Calculated properties

Formula; Space group; Method; Remark; Mixing energy relative to Ca2MgS3 and Ca2MgTe3 in the Immm structure [meV/atom]
orthorhombic Ca2MgTe2S; Immm, #71; DFT (PBEsol); doubtful: the cell and its end members may not have kept one structure; 42.69
monoclinic Ca4Mg2Te5S; C2/m, #12; HSE06 hybrid DFT; doubtful: the cell and its end members may not have kept one structure; 30.14